Simulation summary

| compound | space group | system | experiment | method | remark | result |
|---|---|---|---|---|---|---|
| SrScPt2Ga2 | P-3m1 | (10-10) surface, 11.4 Å film | - | PET-OMat-S (machine-learned potential) | - | surface energy 1.19 J/m² |
| SnGe11 | Cm | Bi substituting for Sn, 1 in 4 | - | PET-OMat-S (machine-learned potential) | - | substitution energy 0.63 eV |
| TiMo3Se5Te3 | P1 | neutral Mo vacancy (site 1 of 3), 24-atom cell | - | LDA | - | density of states within about 0.4 eV of the Fermi level 0.676 states/eV per atom |
| PtNi2Cu3 | R-3m | (0001) surface, 12.5 Å film | - | r²SCAN | - | work function 5.01 eV |
| AgNiO2 | - | (100) film, about 10 Å thick (on the ordered crystal's own axes), with Se for the outermost O | - | GGA-PBEsol | - | work function 4.83 eV |
| RhRuHf2 | Fm-3m | (110) surface plane, 6.8 Å thick film | - | r²SCAN | doubtful | density of states within about 0.2 eV of the Fermi level 0.592 states/eV per atom |
| HfNb2WN2 | P4mm | C substituting for N (next to 4 Hf, 1 Nb and 1 W), 1 in 8 | - | r²SCAN | - | substitution energy 1.69 eV |
| AlCaF6 | Fm-3m | (001) surface plane, 4.0 Å thick film | - | r²SCAN | - | surface energy 0.40 J/m² |
| InZnZr4C2 | Amm2 | - | - | N12 | - | density of states within about 0.4 eV of the Fermi level 0.592 states/eV per atom |
| Rh8Ti | I4/mmm | - | - | PET-OMat-S (machine-learned potential) | - | elastic constant C44 159.0 GPa; Poisson's ratio (Hill average) 0.273; longitudinal speed of sound in a polycrystal 5.905 km/s; transverse speed of sound in a polycrystal 3.300 km/s; elastic Debye temperature 451.9 K |
| W2VGeSi5 | Fmm2 | (010) surface plane, 20.4 Å thick film | - | vdW-DF-C09 | doubtful: it includes the strain energy of another functional's geometry | surface energy 2.84 J/m² |
| NiRb3O2 | P42/mnm | - | - | SevenNet-0 (machine-learned potential) | - | volume 25.2 Å³ per atom |
| Ba2HgSbBi | Cmc21 | - | - | r²SCAN | - | lattice constant a 4.984 Å; lattice constant b 18.75 Å; lattice constant c 8.388 Å |
| ordered Hf0.5Ti0.5Te2 | P2/m | Ta_Hf defect, 1/4 substitution | - | MACE-MPA-0 (machine-learned potential) | doubtful: it includes the strain energy of another functional's geometry | substitution energy 1.42 eV |
| Sr5BaS2Te2Se2 | Pm | - | - | r²SCAN | - | bulk modulus 42 GPa |
| LaRhGa5 | P4/mmm | neutral La interstitial, 28-atom cell | - | r²SCAN+SOC | - | density of states within about 0.4 eV of the Fermi level 0.404 states/eV per atom |
| Al2Zn2La | I4/mmm | Hg_Al defect, 1/10 substitution | - | HSE06 | doubtful: it includes the strain energy of another functional's geometry | substitution energy 0.35 eV |
| Ga3RuSr2 | P63/mmc | V_Ru× defect, supercell size: 36 atoms, reference: pure elements | - | optB88-vdW | doubtful: it includes the strain energy of another functional's geometry | formation energy 1.50 eV |
| ZrAl2Si | I4/mmm | Sn substituting for Al, 1 in 18 | - | r²SCAN | - | lattice constant a 3.856 Å; lattice constant c 9.057 Å; mean distance from the doped site to its 12 nearest neighbours 2.989 Å; change in volume per atom 1.223 % |
| Ga2Mg3O6 | R3m | V_Ga× defect (5-fold site), 33-atom supercell | - | r²SCAN | - | mean outward shift of the defect site's first shell of neighbours 0.154 Å; largest shift of a host atom 0.410 Å |
| Pt24HfIn15 | P-6m2 | - | - | r²SCAN | - | lattice constant a 5.610 Å; lattice constant c 27.75 Å |
| TaKO3 | Pm-3m | Zn_Ta defect, 1/8 substitution | TaKO3 (Pm-3m): band gap = 3.5 eV (n-type) | r²SCAN | - | computed widest gap near the Fermi level 2.145 eV; computed gap between filled and empty levels 0.000 eV |
| TaVO4 | P21/c | (001) surface plane, 7.5 Å thick film | - | r²SCAN+D3(BJ) | - | largest spin moment on one atom 1.658 μB |
| Rb2NaRhBr6 | P-3m1 | (11-20) surface, 11.0 Å film | - | HSE12s | - | computed smallest direct gap 3.122 eV |
| Pd4RuTi3 | P4/mmm | - | - | HSE06 | - | computed band gap 0.00 eV |
| Pd3PtP | C2/m | - | - | PET-MAD-S 1.6 (machine-learned potential) | - | lowest optical phonon at the zone centre (negative if imaginary) 14.62 cm⁻¹ |
| VTi3S8 | Immm | - | - | GGA-PBEsol | doubtful: the cell and its end members may not have kept one structure | energy of mixing from TiS2 and VS2 in the P42/mnm structure 13.51 meV/atom |
| ordered Rb0.2K0.8F | C2/m | - | - | r²SCAN+D4 | - | volume 19.4 Å³ per atom |
| CePtBi | F-43m | - | - | r²SCAN | - | formation energy -1.11 eV per atom |
| TcCoCl6 | P-31m | H_i× defect, 24-atom supercell | - | HSE06 | - | largest spin moment on one atom 2.627 μB |
| Fe2Ni | Cmcm | - | - | GGA-PBEsol | - | net magnetic moment 1.82 μB per atom |
| SnGe2Si3N8 | R3m | V_N× defect (next to 3 Si and 1 Sn), supercell size: 28 atoms, reference: pure elements | - | mBEEF | doubtful: it includes the strain energy of another functional's geometry | formation energy 3.13 eV |